{"formula": "orthorhombic AsIn₅P₄", "sg": "Imm2, #44", "case": "(100) surface, 8.5-Å-thick slab", "xc": "RPBE", "ionization energy [eV]": 4.97}
{"formula": "orthorhombic Cu₂S₂Se₂W", "sg": "Cmm2, #35", "case": "2D slab, 2 ML", "xc": "PBE+D3(BJ)", "remark": "doubtful", "ionization energy [eV]": 5.55}
{"formula": "monoclinic Sb₄Se₃Te₃", "sg": "Cm, #8", "case": "2D slab, 2 ML", "xc": "r2SCAN+rVV10", "remark": "doubtful", "ionization energy [eV]": 4.80}
{"formula": "FeAsS", "sg": "P21/c", "case": "(100) surface, 15.6 Å film", "xc": "LDA", "remark": "doubtful", "ionization energy [eV]": 5.14}